First-principles data

Ga$_2$Al$_3$P$_4$As in R3m; PET-OMat-S (machine-learned potential); bulk modulus: 76 GPa
In2Ga2SSe3 in Cm; PET-OMAD-S+D3(BJ) (machine-learned potential); bulk modulus: 37 GPa
ScInGeSiO$_7$ in P1; SevenNet-l3i5 (machine-learned potential); bulk modulus: 139 GPa
Pt$_2$GeSi in Pmn2$_1$; MACE-MPA-0 (machine-learned potential); bulk modulus: 171 GPa
RhCoAl2 in P4/mmm; DFT (PBE); bulk modulus: 186 GPa
Ge$_2$Sb$_2$Se$_5$ in P-3m1; DFT (LDA); bulk modulus: 52 GPa
Mn$_3$Ni$_6$InGa$_2$ in P-3m1; DFT (PBE); bulk modulus: 148 GPa
Ta$_4$HfNbC$_6$ in Cmmm; PET-OMat-S (machine-learned potential); bulk modulus: 293 GPa
Al$_2$NP in P3m1; DFT (PBEsol); bulk modulus: 117 GPa
NaMg$_4$LaBi$_4$ in P2/m; DFT (PBE); bulk modulus: 35 GPa
Ga$_2$AsN in P-4m2; DFT (PBEsol); bulk modulus: 105 GPa
Ag$_2$InGaTe$_4$ in I-4; DFT (LDA); bulk modulus: 56 GPa
Co3NiAg4Cu8 in P3m1; PET-OMat-S (machine-learned potential); bulk modulus: 132 GPa
InGaSSe in R3m; PET-OMAD-S+D3(BJ) (machine-learned potential); bulk modulus: 34 GPa
SiGe4C in Cm; PET-OMat-S (machine-learned potential); bulk modulus: 62 GPa
Cd$_3$ZnSe$_3$S in Pm; Stillinger-Weber (force field); bulk modulus: 60 GPa
HfNbN$_2$ in P-6m2; PET-OMat-S (machine-learned potential); bulk modulus: 288 GPa
SrTa$_3$C$_6$ in R3m; PET-MAD-S 1.6 (machine-learned potential); bulk modulus: 175 GPa
Na$_4$MnFeCl$_8$ in P2/m; MACE-MPA-0 (machine-learned potential); bulk modulus: 21 GPa
Si$_7$C in P-43m; DFT (PBEsol); bulk modulus: 110 GPa
Sc$_2$In$_2$AlN$_5$ in C2/m; MACE-MPA-0 (machine-learned potential); bulk modulus: 184 GPa
KRbSn$_2$O$_3$ in R-3m; DFT (LDA); bulk modulus: 34 GPa
In6P4SbAs in Pm; PET-OMat-S (machine-learned potential); bulk modulus: 51 GPa
AlGaS$_3$ in R3c; DFT (PBEsol); bulk modulus: 101 GPa
TaNbP4 in Cm; DFT (PBE); bulk modulus: 159 GPa
NaLiSc2F8 in P2/m; DFT (PBE); bulk modulus: 63 GPa
In$_3$GaAl$_2$As$_2$Sb$_4$ in C2; MACE-MPA-0 (machine-learned potential); bulk modulus: 50 GPa
YGaO$_3$ in R3c; SevenNet-0 (machine-learned potential); bulk modulus: 130 GPa
HgSnCO in R3m; DFT (PBE); bulk modulus: 98 GPa
Ga4Te3S in Cm; MACE-MPA-0+D3(BJ) (machine-learned potential); bulk modulus: 31 GPa
In6As4SbP in Cm; PET-OMat-S (machine-learned potential); bulk modulus: 47 GPa
B$_4$PN$_3$ in P-43m; MACE-MPA-0+D3(BJ) (machine-learned potential); bulk modulus: 219 GPa